Simulation summary

HSE06 on r2SCAN geometries gives an O atom (bonded to 1 In, 1 Ga and 1 Zn; 3.45 Å from the defect) at an O vacancy (charge 0; the missing O was bonded to 1 In, 1 Ga and 2 Zn; nearest metals Zn at 2.1 Å, Ga at 2.2 Å, In at 2.3 Å, Zn at 2.4 Å and Zn at 3.0 Å) in low-density non-crystalline InGaZnO4 (mass density 4.75 g/cm³) (remark: such values missed their lab check; a learned potential made the glass) a ¹⁷O QCC (C_Q) of 2.97 MHz.